- CrMo$_{4}$Si$_{3}$ (space group I4/mcm), (101) surface plane, outermost layer Mo, subsurface Si: r²SCAN out-of-plane displacement of outer molybdenum atoms (positive away from the slab centre) -0.29 Å
- GaNi$_{3}$Mg$_{2}$ (space group R$\bar{3}$m), (10$\bar{1}$1) surface plane, outermost layer a half-occupied layer of Ni, subsurface Mg: r²SCAN out-of-plane displacement of outer nickel atoms (positive away from the slab centre) -0.17 Å
- Ca4RhAg (space group C2/c), (110) surface, ending in Ag over Ca: r²SCAN out-of-plane displacement of outer silver atoms (positive away from the slab centre) -0.19 Å
- In$_{3}$AgAs$_{2}$S$_{2}$ (space group P$\bar{4}$m2), (001) surface plane, outermost layer a half-occupied layer of Ag, subsurface S: r²SCAN+rVV10 out-of-plane displacement of outer silver atoms (positive away from the slab centre) -1.15 Å
- GaAgSeS (space group Cc), (010) surface plane, outermost layer AgSe, subsurface Ga: r²SCAN out-of-plane displacement of outer selenium atoms (positive away from the slab centre) 0.47 Å, out-of-plane displacement of outer silver atoms (positive away from the slab centre) -0.61 Å
- double perovskite WMgBa$_{2}$O$_{6}$, (110) surface plane, outermost layer 2 O, subsurface Ba$_{2}$MgWO$_{2}$: r²SCAN out-of-plane displacement of outer oxygen atoms (positive away from the slab centre) -0.09 Å
- Zn$_{6}$TiMg$_{5}$ (space group Cmmm), (001) surface plane, outermost layer a half-occupied layer of Mg, subsurface 3 Zn: r²SCAN out-of-plane displacement of outer magnesium atoms (positive away from the slab centre) -0.06 Å
- wurtzite InN (space group P6$_{3}$mc), (11$\bar{2}$0) surface plane, outermost layer InN, subsurface InN: r²SCAN out-of-plane displacement of outer indium atoms (positive away from the slab centre) -0.19 Å, out-of-plane displacement of outer nitrogen atoms (positive away from the slab centre) 0.03 Å
- β-HgAg$_{2}$I$_{4}$, (001) surface plane, outermost layer a half-occupied layer of Ag, subsurface 2 I: r²SCAN+rVV10 out-of-plane displacement of outer silver atoms (positive away from the slab centre) -2.62 Å
- PtAgB (space group R-3m), (10-11) surface, ending in Ag over B: r²SCAN out-of-plane displacement of outer silver atoms (positive away from the slab centre) -0.18 Å
- Ba5Si3 (space group P4/ncc), (100) surface, ending in Ba over Ba and Si: r²SCAN out-of-plane displacement of outer barium atoms (positive away from the slab centre) -0.24 Å
- B2 YbZn (space group Pm-3m), (110) surface, ending in YbZn over YbZn: r²SCAN out-of-plane displacement of outer zinc atoms (positive away from the slab centre) -0.15 Å, out-of-plane displacement of outer ytterbium atoms (positive away from the slab centre) 0.03 Å